PtCu<sub>6</sub> (R-3m, no. 166), at 10 GPa; GFN1-xTB (tight binding); atomic volume: 13.2 Å^3/atom
Li<sub>3</sub>Bi (lithium bismuthide) (P6<sub>3</sub>/mmc, no. 194); DFT-PBE; atomic volume: 21.1 Å^3/atom
Ba<sub>2</sub>SnTiO<sub>6</sub> (P4/mmm, no. 123), +0.8% biaxial strain in the (001) plane; PET-OMAD-S (machine-learned potential); atomic volume: 13.4 Å^3/atom
TiPt<sub>4</sub>Te<sub>6</sub>Se<sub>4</sub> (P3m1, no. 156), +1.2% biaxial strain in the (0001) plane; rev-vdW-DF2; atomic volume: 23.9 Å^3/atom
TiNbRu<sub>4</sub>Al<sub>2</sub> (Pmm2, no. 25); DFT-PBEsol; atomic volume: 14.4 Å^3/atom
MgGeSe<sub>2</sub> (P3m1, no. 156); DFT-PBE; atomic volume: 26.7 Å^3/atom
ordered BaZr<sub>0.5</sub>Ti<sub>0.5</sub>O<sub>3</sub> (Fm-3m, no. 225); MACE-MPA-0 (machine-learned potential); atomic volume: 14.2 Å^3/atom
TiMoSi2 (Pmmm); SCAN; atomic volume: 14.2 Å^3/atom